* orthorhombic Ca1 Hf2 N4 Sc1(110) slab in Imma, 11.4 Å film: MS0 density of states within about 0.2 eV of the Fermi level 0.118 states/eV per atom
* GeSeTe in C2/m, sheet, 1 layer: r2SCAN+D3(BJ)+SOC density of states within about 0.2 eV of the Fermi level 0.381 states/eV per atom
* Sc4IrCo2 in R-3m, (10-11) surface, 11.2 Å film: DFT (PBEsol) density of states within about 0.2 eV of the Fermi level 0.776 states/eV per atom
* Ru3PtNi2 in Pmma, (100) surface, 5.6 Å film: SOGGA density of states within about 0.2 eV of the Fermi level 1.630 states/eV per atom
* monoclinic Co1 Cu5 Ti6(001) slab in C2/m, 12.6 Å film: DFT-LDA density of states within about 0.2 eV of the Fermi level 1.400 states/eV per atom, spin polarisation near the Fermi level 0.14 %, largest spin moment on one atom 0.021 μB
* hexagonal Be2 Hf1(11-20) slab in P6/mmm, 15.1 Å film: DFT (r2SCAN) density of states within about 0.2 eV of the Fermi level 0.742 states/eV per atom
* rhombohedral Ag2 Al2 Cu1(0001) slab in R-3m, 10.7 Å film: DFT (r2SCAN) (remark: doubtful) density of states within about 0.2 eV of the Fermi level 0.270 states/eV per atom
* LaScIn in P4/nmm: PBEsol+SOC density of states within about 0.2 eV of the Fermi level 1.696 states/eV per atom
* orthorhombic Si1 Ti1(100) slab in Cmmm, 5.4 Å film: hybrid DFT (HSE06) density of states within about 0.2 eV of the Fermi level 0.423 states/eV per atom
* rhombohedral Al3 Pd4 Ti1(11-20) slab in R-3m, 8.7 Å film: hybrid DFT (HSE06) density of states within about 0.2 eV of the Fermi level 0.369 states/eV per atom
* monoclinic Re1 S3 Se1 W1 in Cm, 2D sheet, 2 layers: HISS+SOC density of states within about 0.2 eV of the Fermi level 0.325 states/eV per atom
* tetragonal Ge3 Nb1 Ta4(001) slab in I4/mcm, 11.4 Å film: DFT (r2SCAN) density of states within about 0.2 eV of the Fermi level 0.466 states/eV per atom
* tetragonal La1 Mg1 Sn1(100) slab in I4/mmm, 6.8 Å film: DFT (r2SCAN) (remark: doubtful) density of states within about 0.2 eV of the Fermi level 0.865 states/eV per atom
* tetragonal Ca1 Ge2 Mn1 Pd1 in I-4m2: PBEsol+SOC density of states within about 0.2 eV of the Fermi level 0.537 states/eV per atom, largest spin moment on one atom 3.219 μB, largest orbital moment on one atom, in size 0.014 μB
* RhPt in R-3m, (10-11) surface, 9.4 Å film: WC density of states within about 0.2 eV of the Fermi level 1.823 states/eV per atom
* monoclinic ordered GaP0.5Sb0.5 in C2/m: hybrid DFT (HSE06) density of states within about 0.2 eV of the Fermi level 0.366 states/eV per atom, mean Fermi velocity 9.984 10⁵ m/s